a-SiO2/a-InGaZnO4 stack (model 2), Ga atom (bonded to 3 O at 1.82 to 1.96 Å and 1 N at 1.91 Å; bonded to the added N; 4.1 Å into the amorphous InGaZnO4 from the interface) at an O vacancy with added N (charge +1; 2.2 Å into the amorphous InGaZnO4 from the interface) in a stack
functional: r2SCAN ΔSCF on HSE06 geometries
remark: atoms' shifts narrowly missed their lab check; one small model of the interface; includes a wider rearrangement of the stack; atoms move off their sites
core-level Ga 2p binding-energy shift (relative to the mean line inside the amorphous InGaZnO4 without the defect): 0.34 eV

cubic Al4Sb3As [P-43m, #215], Ti interstitial (Ti_i), ordered alloy
functional: r2SCAN+rVV10
distance from the Ti atom to its nearest neighbour, Al (charge +1): 2.79 Å

bare Ta(110), surface Ta atom (bonded to 2 H and 10 Ta; level with the adsorbate-free surface's top heavy atom; one of 3 alike) beside reacted trisilylamine (split into H3NSi3 (on Ta) and 6 × H (on Ta)), coverage 0.81 per nm²
functional: RPBE ΔSCF on r2SCAN+rVV10 geometries
remark: its lab check passed, but had no case like this; other products may be lower
core-level Ta 4f7/2 binding energy (from the Fermi level, calibrated to one measured line): 21.98 eV
core-level Ta 4f7/2 binding-energy shift (relative to the substrate's own line): 0.42 eV

cluster of 4 Ni atoms on a MoTe2 monolayer, lowest-energy structure found, unreacted with the surface
functional: rev-vdW-DF2
remark: the same calculation in r2SCAN+rVV10 missed its lab check; an atom lies within the surface; includes the cost of raising sunken adatoms to the surface; rests on an intact structure that is metastable against reacting with the surface; the flat form isn't level
binding energy per atom against isolated adatoms (positive if bound): -0.17 eV

polar o-Hf0.5Zr0.5O2 co-doped on the cation sublattice with Ga (3.12%) and P (3.12%), zero external stress, one Hf15Zr15GaPO64 SQS supercell, one domain, index 1 for the long axis and 3 for the polar axis, pointing along P relative to fluorite
functional: DFT (LDA)
remark: not checked against measurements
elastic constant C11: 358 GPa
elastic constant C22: 367 GPa
elastic constant C33: 369 GPa
elastic constant C23: 135 GPa
elastic constant C13: 123 GPa
elastic constant C12: 144 GPa

gaseous SnH, name: tin monohydride
functional: binary-encounter-Bethe (BEB) theory on G0W0 levels//ωB97X-D3(BJ)
remark: not checked against measurements
total electron-impact ionization cross section at 8 eV: 0.248 Å²
total electron-impact ionization cross section at 10 eV: 0.905 Å²
total electron-impact ionization cross section at 12 eV: 1.84 Å²
total electron-impact ionization cross section at 15 eV: 2.94 Å²
total electron-impact ionization cross section at 20 eV: 4.40 Å²
total electron-impact ionization cross section at 30 eV: 5.68 Å²

amorphous In-Ga oxide (In:Ga = 1:5), O atom (bonded to 1 In and 2 Ga at 1.81 to 2.12 Å), defect-free, quenched sample 7
functional: LAK on r2SCAN geometries
remark: such values missed their lab check; a learned potential made the glass
quadrupole coupling C_Q of ¹⁷O: 4.58 MHz

gaseous InMe(dmp), name: (3-dimethylaminopropyl)(methyl)indium
functional: binary-encounter-Bethe (BEB) theory on Hartree-Fock orbitals with an ωB97M-V threshold
remark: this method missed its lab check
peak total electron-impact ionization cross section: 22.7 Å²